At the r2SCAN meta-GGA level, 2H-NaS2Ta shows a bulk modulus of 88 GPa. At the r2SCAN meta-GGA level, Al3B4Be5 [P-43m] shows a bulk modulus of 146 GPa. According to r2SCAN+rVV10, Nb3ScSe6 [P6_322] has a bulk modulus of 82 GPa. According to r2SCAN+rVV10, ScTiN2 [P4/nmm] has a bulk modulus of 250 GPa. At the r2SCAN meta-GGA level, F6Ge2Zn [P-3] shows a bulk modulus of 8 GPa. At the r2SCAN meta-GGA level, Ba3SnS [Pnma] shows a bulk modulus of 28 GPa. According to r2SCAN meta-GGA, CaHfNi2Sb2 [P-4m2] has a bulk modulus of 99 GPa. According to r2SCAN meta-GGA, Al4Mg3N6 [P-3m1] has a bulk modulus of 161 GPa. At the r2SCAN+rVV10 level, MgPo [R-3m] shows a bulk modulus of 45 GPa. At the r2SCAN+U level, O5TiW [I4] shows a bulk modulus of 172 GPa. At the r2SCAN meta-GGA level, CaO6PbZr2 [Pmc2_1] shows a bulk modulus of 115 GPa. At the r2SCAN+U level, ZnNi2O4 [I41/a] shows a bulk modulus of 190 GPa. At the r2SCAN+rVV10 level, ullmannite-type IrSSb shows a bulk modulus of 158 GPa. At the r2SCAN meta-GGA level, NiGa12O19 [R-3] shows a bulk modulus of 191 GPa. According to r2SCAN meta-GGA, BrCaSbZn [P-3m1] has a bulk modulus of 19 GPa. At the r2SCAN+rVV10 level, K2N4O3 [Pmc2_1] shows a bulk modulus of 28 GPa.